SCAN+rVV10 predicts that potassium tellurate (I4/mmm) has a ΔEf of -1.6 eV atom⁻¹.
CHGNet 0.3.0 (machine-learned potential) gives Pb3ZrSr4O12 (P-1) (-1.6% equibiaxial strain in (010)) an elastic strain energy of 3.629 meV per atom and a mean in-plane stress σ∥ (positive = tensile) of -2.425 GPa.
LDA gives W3N (P6322) a calculated band-gap energy of 0.0 eV.
r²SCAN predicts that ordered Sn0.375Ge0.25Si0.375 (P3m1) (1 GPa) has an a of 4.124 Å, a length of lattice vector c of 13.88 Å, a theoretical density of 4.758 g/cc, an average nearest-neighbor distance of 2.499 Å, a minimum first-shell coordination distance d_min of Ge of 2.416 Å and a longest center-to-vertex distance in the Ge coordination polyhedron of 2.656 Å.
PET-OMat-S (machine-learned potential) gives CuAuCo2 (P4/mmm) a bulk modulus B of 167 GPa.
PBEsol predicts that AgCs3Te (P63/m) has a bulk modulus B of 13 GPa.
PBEsol gives Sn3CdS4 (P4/mmm) (keeping the CdSn3Se4 lattice) (remark: without LO-TO splitting) a top zone-centre optical mode of 219 cm-1.
PBEsol predicts that CuSrGe (P63/mmc) (+1.6% biaxial strain parallel to (11-20), zero out-of-plane strain) (remark: without LO-TO splitting) has a top zone-centre optical mode of 219 cm-1.